Relaxed structures from a DFT study of cyclo[CH2CH2CH2CH2CH2CH2] adsorbed on Si-terminated C49-TiSi2(021) (axes a < c < b)

They can include metastable forms and reference structures, such as a clean host or a free molecule. Learned potentials proposed many of the starting structures, and made any amorphous part.

A slab (C6H12Si60Ti30), relaxed in rev-vdW-DF2 with the first 50 atoms held:
108
Lattice="11.7086 0 0 -1.6479 11.592 0 0 0 27.5" pbc="T T F"
Si 1.822 2.099 6
Si 10.859 4.418 6
Si 8.188 6.736 6
Si 5.517 9.055 6
Si 2.845 11.373 6
Si 8.806 2.053 6.371
Si 6.135 4.371 6.371
Si 3.464 6.689 6.371
Si 0.793 9.008 6.371
Si 9.83 11.326 6.371
Ti 7.108 0.096 7.026
Ti 4.437 2.414 7.026
Ti 1.766 4.732 7.026
Ti -0.906 7.051 7.026
Ti 8.132 9.369 7.026
Ti 11.299 2.226 7.299
Ti 8.627 4.544 7.299
Ti 5.956 6.863 7.299
Ti 3.285 9.181 7.299
Ti 0.614 11.499 7.299
Si 9.6 0.269 7.954
Si 6.929 2.587 7.954
Si 4.258 4.906 7.954
Si 1.586 7.224 7.954
Si -1.085 9.543 7.954
Si 4.876 0.222 8.325
Si 2.205 2.541 8.325
Si -0.466 4.859 8.325
Si 8.571 7.177 8.325
Si 5.9 9.496 8.325
Si 0.732 0.844 9.162
Si 9.77 3.162 9.162
Si 7.098 5.481 9.162
Si 4.427 7.799 9.162
Si 1.756 10.117 9.162
Si 7.717 0.797 9.533
Si 5.045 3.115 9.533
Si 2.374 5.434 9.533
Si -0.297 7.752 9.533
Si 8.74 10.07 9.533
Ti 3.347 1.158 10.188
Ti 0.676 3.477 10.188
Ti 9.713 5.795 10.188
Ti 7.042 8.114 10.188
Ti 4.371 10.432 10.188
Ti 10.209 0.97 10.46
Ti 7.538 3.289 10.46
Ti 4.866 5.607 10.46
Ti 2.195 7.926 10.46
Ti -0.476 10.244 10.46
Si 5.844 1.337 11.136
Si 3.172 3.656 11.136
Si 0.501 5.974 11.137
Si 9.541 8.291 11.134
Si 6.866 10.611 11.135
Si 1.149 1.324 11.516
Si 10.186 3.642 11.516
Si 7.515 5.96 11.515
Si 4.844 8.279 11.516
Si 2.172 10.598 11.516
Si 8.716 1.948 12.327
Si 6.044 4.266 12.328
Si 3.373 6.584 12.326
Si 0.7 8.902 12.324
Si 9.74 11.222 12.327
Si 3.925 1.827 12.81
Si 1.254 4.143 12.815
Si 10.29 6.461 12.816
Si 7.627 8.778 12.802
Si 4.947 11.101 12.814
Ti 11.251 2.171 13.338
Ti 8.579 4.489 13.339
Ti 5.909 6.809 13.336
Ti 3.236 9.126 13.336
Ti 0.567 11.443 13.34
Ti 6.461 2.049 13.615
Ti 3.79 4.367 13.615
Ti 1.119 6.686 13.615
Ti 10.155 9.004 13.615
Ti 7.485 11.32 13.612
Si 5.828 9.394 14.347
Si 4.789 0.134 14.366
Si 2.125 2.445 14.368
Si -0.548 4.764 14.368
Si 8.484 7.086 14.368
Si 8.886 2.142 14.644
Si 6.215 4.465 14.645
Si 3.544 6.781 14.644
Si 0.869 9.098 14.64
Si 9.909 11.419 14.644
H 3.24 9.278 16.685
H 5.271 10.896 16.931
H 5.638 8.284 17.033
C 3.134 9.302 17.788
H 3.028 11.473 17.811
H 3.62 7.188 17.975
H 2.06 9.159 18
C 5.104 10.861 18.025
C 5.452 8.354 18.123
C 3.609 10.666 18.291
H 7.091 0.241 18.421
C 3.956 8.157 18.385
H 7.003 9.858 18.371
H 6.036 7.544 18.589
C 5.937 9.72 18.619
H 3.415 10.741 19.378
H 3.779 8.113 19.476
H 5.863 9.752 19.722

A slab (C6H12Si60Ti30), relaxed in rev-vdW-DF2 with the first 50 atoms held:
108
Lattice="11.7086 0 0 -1.6479 11.592 0 0 0 27.5" pbc="T T F"
Si 1.822 2.099 6
Si 10.859 4.418 6
Si 8.188 6.736 6
Si 5.517 9.055 6
Si 2.845 11.373 6
Si 8.806 2.053 6.371
Si 6.135 4.371 6.371
Si 3.464 6.689 6.371
Si 0.793 9.008 6.371
Si 9.83 11.326 6.371
Ti 7.108 0.096 7.026
Ti 4.437 2.414 7.026
Ti 1.766 4.732 7.026
Ti -0.906 7.051 7.026
Ti 8.132 9.369 7.026
Ti 11.299 2.226 7.299
Ti 8.627 4.544 7.299
Ti 5.956 6.863 7.299
Ti 3.285 9.181 7.299
Ti 0.614 11.499 7.299
Si 9.6 0.269 7.954
Si 6.929 2.587 7.954
Si 4.258 4.906 7.954
Si 1.586 7.224 7.954
Si -1.085 9.543 7.954
Si 4.876 0.222 8.325
Si 2.205 2.541 8.325
Si -0.466 4.859 8.325
Si 8.571 7.177 8.325
Si 5.9 9.496 8.325
Si 0.732 0.844 9.162
Si 9.77 3.162 9.162
Si 7.098 5.481 9.162
Si 4.427 7.799 9.162
Si 1.756 10.117 9.162
Si 7.717 0.797 9.533
Si 5.045 3.115 9.533
Si 2.374 5.434 9.533
Si -0.297 7.752 9.533
Si 8.74 10.07 9.533
Ti 3.347 1.158 10.188
Ti 0.676 3.477 10.188
Ti 9.713 5.795 10.188
Ti 7.042 8.114 10.188
Ti 4.371 10.432 10.188
Ti 10.209 0.97 10.46
Ti 7.538 3.289 10.46
Ti 4.866 5.607 10.46
Ti 2.195 7.926 10.46
Ti -0.476 10.244 10.46
Si 5.843 1.337 11.134
Si 3.173 3.656 11.136
Si 0.501 5.974 11.136
Si 9.538 8.292 11.137
Si 6.869 10.609 11.134
Si 1.148 1.324 11.516
Si 10.187 3.642 11.517
Si 7.515 5.96 11.516
Si 4.844 8.278 11.516
Si 2.172 10.598 11.516
Si 8.716 1.948 12.327
Si 6.044 4.266 12.327
Si 3.373 6.584 12.328
Si 0.702 8.903 12.326
Si 9.737 11.22 12.323
Si 3.924 1.827 12.813
Si 1.254 4.143 12.812
Si 10.291 6.461 12.814
Si 7.618 8.779 12.816
Si 4.954 11.097 12.802
Ti 11.252 2.169 13.34
Ti 8.579 4.489 13.338
Ti 5.908 6.807 13.339
Ti 3.237 9.127 13.337
Ti 0.565 11.445 13.336
Ti 6.461 2.046 13.612
Ti 3.789 4.367 13.615
Ti 1.119 6.685 13.615
Ti 10.156 9.004 13.615
Ti 7.482 11.322 13.615
Si 4.803 0.121 14.35
Si 2.12 2.45 14.366
Si -0.547 4.763 14.368
Si 8.489 7.082 14.368
Si 5.812 9.404 14.368
Si 8.885 2.145 14.644
Si 6.214 4.46 14.644
Si 3.544 6.783 14.645
Si 0.872 9.099 14.644
Si 9.904 11.416 14.639
H 2.077 0.082 16.697
H 4.226 1.54 16.961
H 2.743 10.499 17.023
C 1.974 0.099 17.8
H 2.034 2.272 17.855
H 0.893 0.037 18.013
H 0.649 9.545 17.957
C 4.058 1.501 18.054
C 2.566 10.566 18.114
C 2.552 1.417 18.322
H 5.874 0.351 18.381
C 1.06 10.479 18.379
H 4.47 2.438 18.465
C 4.802 0.292 18.63
H 3.088 9.707 18.567
H 2.367 1.49 19.409
H 0.882 10.433 19.47
H 4.731 0.313 19.733

A slab (C6H12Si60Ti30), relaxed in rev-vdW-DF2 with the first 50 atoms held:
108
Lattice="11.7086 0 0 -1.6479 11.592 0 0 0 27.5" pbc="T T F"
Si 1.822 2.099 6
Si 10.859 4.418 6
Si 8.188 6.736 6
Si 5.517 9.055 6
Si 2.845 11.373 6
Si 8.806 2.053 6.371
Si 6.135 4.371 6.371
Si 3.464 6.689 6.371
Si 0.793 9.008 6.371
Si 9.83 11.326 6.371
Ti 7.108 0.096 7.026
Ti 4.437 2.414 7.026
Ti 1.766 4.732 7.026
Ti -0.906 7.051 7.026
Ti 8.132 9.369 7.026
Ti 11.299 2.226 7.299
Ti 8.627 4.544 7.299
Ti 5.956 6.863 7.299
Ti 3.285 9.181 7.299
Ti 0.614 11.499 7.299
Si 9.6 0.269 7.954
Si 6.929 2.587 7.954
Si 4.258 4.906 7.954
Si 1.586 7.224 7.954
Si -1.085 9.543 7.954
Si 4.876 0.222 8.325
Si 2.205 2.541 8.325
Si -0.466 4.859 8.325
Si 8.571 7.177 8.325
Si 5.9 9.496 8.325
Si 0.732 0.844 9.162
Si 9.77 3.162 9.162
Si 7.098 5.481 9.162
Si 4.427 7.799 9.162
Si 1.756 10.117 9.162
Si 7.717 0.797 9.533
Si 5.045 3.115 9.533
Si 2.374 5.434 9.533
Si -0.297 7.752 9.533
Si 8.74 10.07 9.533
Ti 3.347 1.158 10.188
Ti 0.676 3.477 10.188
Ti 9.713 5.795 10.188
Ti 7.042 8.114 10.188
Ti 4.371 10.432 10.188
Ti 10.209 0.97 10.46
Ti 7.538 3.289 10.46
Ti 4.866 5.607 10.46
Ti 2.195 7.926 10.46
Ti -0.476 10.244 10.46
Si 5.845 1.337 11.136
Si 3.172 3.656 11.137
Si 0.502 5.973 11.138
Si 9.538 8.294 11.135
Si 6.867 10.611 11.137
Si 1.149 1.323 11.515
Si 10.185 3.642 11.515
Si 7.514 5.961 11.515
Si 4.843 8.279 11.515
Si 2.172 10.597 11.515
Si 8.715 1.947 12.327
Si 6.044 4.266 12.328
Si 3.371 6.583 12.322
Si 0.701 8.902 12.327
Si 9.739 11.221 12.327
Si 3.927 1.825 12.811
Si 1.254 4.141 12.821
Si 10.289 6.468 12.805
Si 7.62 8.78 12.815
Si 4.948 11.098 12.815
Ti 11.251 2.17 13.333
Ti 8.58 4.49 13.336
Ti 5.909 6.808 13.336
Ti 3.236 9.126 13.338
Ti 0.566 11.446 13.336
Ti 6.462 2.049 13.616
Ti 3.79 4.369 13.617
Ti 1.118 6.685 13.619
Ti 10.156 9.005 13.616
Ti 7.485 11.322 13.615
Si -0.57 4.764 14.346
Si 4.793 0.13 14.369
Si 2.127 2.435 14.363
Si 8.492 7.082 14.369
Si 5.817 9.401 14.368
Si 8.889 2.145 14.644
Si 6.217 4.465 14.645
Si 3.551 6.789 14.634
Si 0.872 9.104 14.643
Si 9.911 11.421 14.643
H 1.11 6.246 16.604
H 3.07 4.501 16.804
H 0.591 3.696 16.881
C 1.13 6.318 17.711
H 3.25 6.8 17.72
C 3.016 4.643 17.901
H 10.852 5.455 17.861
C 0.617 3.857 17.976
H 0.802 7.342 17.959
H 2.369 2.592 18.205
C 2.561 6.076 18.194
H 4.034 4.474 18.288
C 0.152 5.285 18.276
H -0.081 3.125 18.415
C 2.042 3.61 18.475
H 2.618 6.264 19.282
H 0.07 5.42 19.37
H 2.059 3.665 19.579

A slab (C6H12Si60Ti30), relaxed in rev-vdW-DF2 with the first 50 atoms held:
108
Lattice="11.7086 0 0 -1.6479 11.592 0 0 0 27.5" pbc="T T F"
Si 1.822 2.099 6
Si 10.859 4.418 6
Si 8.188 6.736 6
Si 5.517 9.055 6
Si 2.845 11.373 6
Si 8.806 2.053 6.371
Si 6.135 4.371 6.371
Si 3.464 6.689 6.371
Si 0.793 9.008 6.371
Si 9.83 11.326 6.371
Ti 7.108 0.096 7.026
Ti 4.437 2.414 7.026
Ti 1.766 4.732 7.026
Ti -0.906 7.051 7.026
Ti 8.132 9.369 7.026
Ti 11.299 2.226 7.299
Ti 8.627 4.544 7.299
Ti 5.956 6.863 7.299
Ti 3.285 9.181 7.299
Ti 0.614 11.499 7.299
Si 9.6 0.269 7.954
Si 6.929 2.587 7.954
Si 4.258 4.906 7.954
Si 1.586 7.224 7.954
Si -1.085 9.543 7.954
Si 4.876 0.222 8.325
Si 2.205 2.541 8.325
Si -0.466 4.859 8.325
Si 8.571 7.177 8.325
Si 5.9 9.496 8.325
Si 0.732 0.844 9.162
Si 9.77 3.162 9.162
Si 7.098 5.481 9.162
Si 4.427 7.799 9.162
Si 1.756 10.117 9.162
Si 7.717 0.797 9.533
Si 5.045 3.115 9.533
Si 2.374 5.434 9.533
Si -0.297 7.752 9.533
Si 8.74 10.07 9.533
Ti 3.347 1.158 10.188
Ti 0.676 3.477 10.188
Ti 9.713 5.795 10.188
Ti 7.042 8.114 10.188
Ti 4.371 10.432 10.188
Ti 10.209 0.97 10.46
Ti 7.538 3.289 10.46
Ti 4.866 5.607 10.46
Ti 2.195 7.926 10.46
Ti -0.476 10.244 10.46
Si 5.843 1.337 11.133
Si 3.172 3.656 11.134
Si 0.501 5.975 11.136
Si 9.539 8.292 11.137
Si 6.87 10.609 11.134
Si 1.148 1.324 11.516
Si 10.187 3.642 11.517
Si 7.515 5.961 11.516
Si 4.844 8.278 11.515
Si 2.173 10.598 11.516
Si 8.717 1.948 12.327
Si 6.045 4.267 12.327
Si 3.373 6.585 12.328
Si 0.703 8.904 12.328
Si 9.739 11.221 12.326
Si 3.923 1.83 12.811
Si 1.254 4.145 12.809
Si 10.292 6.461 12.815
Si 7.619 8.78 12.816
Si 4.958 11.097 12.799
Ti 11.252 2.171 13.34
Ti 8.58 4.489 13.338
Ti 5.908 6.807 13.339
Ti 3.238 9.129 13.337
Ti 0.567 11.446 13.337
Ti 6.462 2.046 13.61
Ti 3.789 4.368 13.614
Ti 1.119 6.685 13.614
Ti 10.157 9.004 13.615
Ti 7.485 11.322 13.615
Si 4.806 0.12 14.338
Si 2.119 2.454 14.363
Si -0.546 4.763 14.368
Si 8.489 7.082 14.368
Si 5.813 9.405 14.368
Si 8.885 2.145 14.645
Si 6.215 4.461 14.644
Si 3.545 6.784 14.645
Si 0.874 9.1 14.645
Si 9.909 11.418 14.643
H 2.581 0.113 16.644
H 4.46 1.925 16.854
H 3.426 10.954 17.048
C 2.469 0.163 17.746
H 2.162 2.315 17.698
C 4.284 1.909 17.946
H 1.504 9.705 17.998
H -0.236 11.52 17.96
C 3.217 11.043 18.132
C 2.811 1.582 18.207
H 6.265 1.101 18.343
H 4.525 2.92 18.313
C 1.742 10.712 18.384
C 5.213 0.872 18.586
H 3.868 10.307 18.633
H 2.601 1.673 19.29
H 1.555 10.682 19.473
H 5.124 0.934 19.687

A slab (C6H12Si60Ti30), relaxed in rev-vdW-DF2 with the first 50 atoms held:
108
Lattice="11.7086 0 0 -1.6479 11.592 0 0 0 27.5" pbc="T T F"
Si 1.822 2.099 6
Si 10.859 4.418 6
Si 8.188 6.736 6
Si 5.517 9.055 6
Si 2.845 11.373 6
Si 8.806 2.053 6.371
Si 6.135 4.371 6.371
Si 3.464 6.689 6.371
Si 0.793 9.008 6.371
Si 9.83 11.326 6.371
Ti 7.108 0.096 7.026
Ti 4.437 2.414 7.026
Ti 1.766 4.732 7.026
Ti -0.906 7.051 7.026
Ti 8.132 9.369 7.026
Ti 11.299 2.226 7.299
Ti 8.627 4.544 7.299
Ti 5.956 6.863 7.299
Ti 3.285 9.181 7.299
Ti 0.614 11.499 7.299
Si 9.6 0.269 7.954
Si 6.929 2.587 7.954
Si 4.258 4.906 7.954
Si 1.586 7.224 7.954
Si -1.085 9.543 7.954
Si 4.876 0.222 8.325
Si 2.205 2.541 8.325
Si -0.466 4.859 8.325
Si 8.571 7.177 8.325
Si 5.9 9.496 8.325
Si 0.732 0.844 9.162
Si 9.77 3.162 9.162
Si 7.098 5.481 9.162
Si 4.427 7.799 9.162
Si 1.756 10.117 9.162
Si 7.717 0.797 9.533
Si 5.045 3.115 9.533
Si 2.374 5.434 9.533
Si -0.297 7.752 9.533
Si 8.74 10.07 9.533
Ti 3.347 1.158 10.188
Ti 0.676 3.477 10.188
Ti 9.713 5.795 10.188
Ti 7.042 8.114 10.188
Ti 4.371 10.432 10.188
Ti 10.209 0.97 10.46
Ti 7.538 3.289 10.46
Ti 4.866 5.607 10.46
Ti 2.195 7.926 10.46
Ti -0.476 10.244 10.46
Si 5.843 1.337 11.134
Si 3.172 3.656 11.135
Si 0.501 5.974 11.136
Si 9.539 8.292 11.137
Si 6.87 10.609 11.134
Si 1.148 1.324 11.516
Si 10.187 3.642 11.517
Si 7.515 5.961 11.516
Si 4.844 8.278 11.515
Si 2.173 10.598 11.516
Si 8.716 1.948 12.327
Si 6.044 4.266 12.327
Si 3.373 6.585 12.328
Si 0.702 8.903 12.326
Si 9.738 11.221 12.325
Si 3.923 1.829 12.81
Si 1.254 4.144 12.811
Si 10.291 6.461 12.814
Si 7.619 8.779 12.816
Si 4.957 11.096 12.8
Ti 11.252 2.17 13.34
Ti 8.579 4.489 13.338
Ti 5.908 6.807 13.339
Ti 3.237 9.128 13.337
Ti 0.566 11.445 13.337
Ti 6.461 2.046 13.611
Ti 3.789 4.367 13.615
Ti 1.119 6.684 13.615
Ti 10.156 9.004 13.615
Ti 7.484 11.322 13.615
Si 4.803 0.121 14.339
Si 2.12 2.45 14.365
Si -0.548 4.763 14.367
Si 8.489 7.082 14.368
Si 5.813 9.404 14.368
Si 8.885 2.145 14.644
Si 6.214 4.46 14.644
Si 3.545 6.783 14.645
Si 0.873 9.097 14.644
Si 9.907 11.417 14.642
H 0.768 11.574 16.65
H 4.37 1.701 16.886
H 3.217 10.699 17.005
C 2.312 0.008 17.753
H 2.102 2.172 17.765
C 4.205 1.663 17.98
H 1.254 9.514 17.95
H -0.401 11.407 17.969
C 3.027 10.768 18.093
C 2.721 1.397 18.249
H 6.151 0.754 18.329
H 4.496 2.652 18.372
C 1.542 10.5 18.356
C 5.093 0.567 18.58
H 3.65 9.991 18.566
H 2.525 1.468 19.335
H 1.366 10.451 19.447
H 5.019 0.603 19.683
